## HfSiO4 (I41/amd), interstitial Au
DD-RSH-CAM results
distance from the Au atom to its nearest neighbour, O (charge +3): 1.92 Å
distance from the Au atom to its nearest neighbour, O (charge +2): 2.01 Å
distance from the Au atom to its nearest neighbour, O (charge +1): 2.04 Å
distance from the Au atom to its nearest neighbour, Si (charge -1): 2.26 Å

## paratellurite (TeO2), gold at the tellurium position
r²SCAN results
distance from the Au atom to its nearest neighbour, O (charge -3): 2.04 Å
displacement of the Au atom from the lattice site (charge -3): 0.98 Å
distance from the Au atom to its nearest neighbour, O (charge -5): 2.10 Å
displacement of the Au atom from the lattice site (charge -5): 0.90 Å